DFT results

r2SCAN+rVV10 predicts that the etch step *Ga + *NH2 + HBr(g) → *Ga-Br + NH3(g) (HBr turning NH2 into NH3) on GaN(0001) with 75% of the surface Ga atoms terminated by NH2 and 25% by NH3 (1.05 nm² surface cell) (remark: not checked against measurements; the polar slab has an unscreened field) has a reaction energy (from the separated reactants to the separated products, at the best site found) of -1.29 eV and a reaction energy (from the separated reactants to the adsorbed products, before desorption) of -0.78 eV. rev-vdW-DF2 gives the reaction Zr(N(CH3)2)3(Cp)* + H* → Zr(N(CH3)2)3* + CpH* on Al-terminated D023-ZrAl3(110) (remark: this method puts whole depositions too far uphill) a reaction energy (each species adsorbed separately) of -0.50 eV.